Calculated properties

Crystal, System, Functional, Remark, Hf 4f7/2 CLS relative to the substrate component [eV], Initial-state part of BE(Hf 4f7/2) − BE(substrate Hf 4f7/2) [eV], Core-hole screening contribution to the Hf 4f7/2 BE shift relative to the substrate signal [eV]
bare (001) surface of monoclinic HfO₂, "surface Hf atom (bonded to 5 O, and to Cl of the adsorbate; 1.2 Å below the adsorbate-free surface's top heavy atom; one of 2 alike) beside reacted AlCl3 (split into AlCl2 (on Hf and O) and Cl (on Hf)), coverage 0.95 per nm²", r2SCAN ΔSCF on r2SCAN+rVV10 geometries, "its lab check passed, but had no case like this; the surface is metastable, as it has a lower form; other products may be lower; less sure for a transition metal in a compound", 0.10, -0.08, 0.18